First-principles data

MgRuGa, (100) film, about 10 Å thick (on the ordered crystal's own axes), with Zn for the outermost Ga; HISS; calculated energy band gap: 0.00 eV